{"compound": "Ga7AlAs8", "space_group": "R3", "method": "ωB97X", "theoretical maximum gap around the Fermi energy [eV]": 3.757, "theoretical HOMO-LUMO energy gap ΔE_HL [eV]": 3.757}
{"compound": "InN₃Sc₂", "space_group": "Pmmn", "system": "(010) face, film thickness 6.8 Å", "method": "WC", "EA [eV]": 2.72}
{"compound": "C₆Cr₂₃", "space_group": "Fm3̄m", "system": "Fe incorporated on the Cr sublattice (Fe(Cr)) (12-fold site), substituted fraction x = 1/23", "method": "HSE", "energy of substitution [eV]": -0.26}
{"compound": "AgIn4", "space_group": "I4/m", "system": "(100) surface, 10.3 Å film", "method": "DFT-LDA", "theoretical band gap [eV]": 0.00}